Simulation summary

the reaction MoNBr3* → MoNBr2* + Br* on Mo/N-terminated β-Mo2N(001) by RPBE//rev-vdW-DF2 (remark: this method puts whole depositions too far uphill) -> reaction energy (each species adsorbed separately) -0.04 eV
elementary step CH3OH* + * → CH3O* + H* on Mo(110) by r²SCAN+rVV10//rev-vdW-DF2 (remark: not checked against measurements) -> reaction energy (each species adsorbed separately) -1.69 eV
bare cobalt(0001), reaction [C2H5O]* + Hf(NMe2)4 → NMe2* + [C2H5O]Hf(NMe2)3 (Hf(NMe2)4 = tetrakis(dimethylamido)hafnium) at a full inhibitor layer of ethanol (bound by EtOH → C2H5O* + ½ H2; 5.4 per nm²), 1.47 nm² cell by rev-vdW-DF2//r²SCAN+rVV10 (remark: not checked against measurements; the separated products may be too high) -> reaction energy (from the separated reactants to the separated products) 0.29 eV
step in which adsorbed CH2CHCHCH2O and adsorbed O react to give adsorbed CH2CHCCH2O and adsorbed OH on Ru(10-15) by optB88-vdW//rev-vdW-DF2 (remark: not checked against measurements) -> reaction energy (each species adsorbed separately) 0.46 eV
dried a-SiO2 with strained, exposed Si sites and 1.4 free OH/nm², reaction HfCp(NMe2)3 → Hf(C5H5)(NMe2)2* + NMe2* (opening one of the surface's Si-O bonds; HfCp(NMe2)3 = (cyclopentadienyl)tris(dimethylamido)hafnium), 1.45 nm² cell by r²SCAN+rVV10 (remark: not checked against measurements; one patch of a glass that a learned potential made; the slab has a lower form) -> reaction energy (from the separated reactants to the adsorbed products) -3.85 eV
the reaction SiI2CH2CHCH2* → SiICH2CHCH2* + I* on Ni/Si-terminated NiSi(010) (axes b < a < c) by r²SCAN+rVV10//rev-vdW-DF2 (remark: not checked against measurements) -> reaction energy (each species adsorbed separately) -0.32 eV
breakdown of CCHCHCCCHC already adsorbed on iridium (211) into CHCHCCCHC* and adsorbed C by optB88-vdW//rev-vdW-DF2 (remark: not checked against measurements) -> reaction energy (each species adsorbed separately) -0.33 eV
elementary step NH2N* + * → NHN* + H* on Rh(211) by RPBE//rev-vdW-DF2 (remark: not checked against measurements) -> reaction energy (each species adsorbed separately) -0.19 eV
reaction Ti(CH3)* + H* → Ti* + CH4* on Si-terminated C49-TiSi2(021) (axes a < c < b) by optB88-vdW//rev-vdW-DF2 (remark: this method puts whole depositions too far uphill) -> reaction energy (each species adsorbed separately) 0.14 eV
dimerized silicon (100)-(2×1) whose dimers each carry one hydrogen atom and one OH group, the latter always on the same side of the row, reaction O-H* + MgCp2 → O-Mg(C5H5)* + CpH (first ligand exchange), 1.18 nm² cell by HSE06-D3(BJ)//r²SCAN+rVV10 with a ωB97M-V cluster correction (remark: not checked against measurements) -> reaction energy (from the separated reactants to the separated products) -0.93 eV, reaction energy (from the separated reactants to the adsorbed products, before desorption) -1.06 eV, desorption energy of the gaseous product 0.12 eV
amorphous Si3N4 with 4.3 F and 4.3 NH per nm², reaction F* + HfCp(NMe2)3 → NMe2* + Hf(C5H5)F(NMe2)2 (HfCp(NMe2)3 = (cyclopentadienyl)tris(dimethylamido)hafnium), 1.16 nm² cell by HSE06-D3(BJ)//r²SCAN+rVV10 (remark: not checked against measurements; its edge-sharing tetrahedra may be unusually reactive; one patch of a glass that a learned potential made; the product isn't quite the equation's; the slab has a lower form) -> reaction energy (from the separated reactants to the separated products) -0.68 eV